DFT results

- α-quartz SiO2 (P3221), C on O's site next to N on O's site: DFT (r2SCAN) (remark: C_O–N_O(-1) has rearranged away from the named sites; C_O–N_O(-1) may not be converged) association energy ($\mathrm{C_{O}}$ (q = 0) + $\mathrm{N_{O}}$ (q = -1) -> ($\mathrm{C_{O}}$-$\mathrm{N_{O}}$) (q = -1), positive means attraction) 0.84 eV
- rutile GeO$_2$ (P4$_2$/mnm), complex formed by germanium-site gallium and germanium-site arsenic: hybrid DFT (HSE06) spin magnetic moment in the 0 charge state 0 μ_B
- monoclinic HfO2 (P21/c), C on O's site next to W on Hf's site: hybrid DFT (HSE06) (remark: C_O–W_Hf can rearrange into a lower defect) ε(2-/3-) − E$_v$ 5.56 eV, E$_c$ − ε(2-/3-) 0.13 eV
- Ba(ClO$_3$)$_2$·H$_2$O (C2/c), barium-site potassium, chemical potentials set by the host's decomposition products: r²SCAN with HSE06 band edges (remark: further charges may be stable) charge-state 0 formation energy (E$_F$ at the VB maximum) 1.60 eV, charge-state -1 formation energy (E$_F$ at the VB maximum) 3.37 eV
- InP, diffusion of interstitial platinum, zinc-blende, net charge 0: RPA+ on r²SCAN's orbitals migration energy E$_m$ for 3D transport 0.85 eV
- Y$_x$Zr$_{1-x}$B$_2$ (x = 0.75) (P6/mmm), random solid solution: DFT (r2SCAN) enthalpy of formation -0.72 eV per atom
- K2NiF4-type Ba$_2$SnO$_4$, barium self-interstitial: hybrid DFT (HSE06) (remark: further charges may be stable) ε(2+/+) − E$_v$ 4.30 eV, E$_c$ − ε(2+/+) 0.07 eV, ε(+/0) − E$_v$ 4.35 eV, E$_c$ − ε(+/0) 0.02 eV
- 9R-BaMnO$_3$, (10$\bar{1}$1) surface plane, terminated by BaO over Ba, from the bulk band edges: r²SCAN+U valence band maximum below the vacuum level 3.96 eV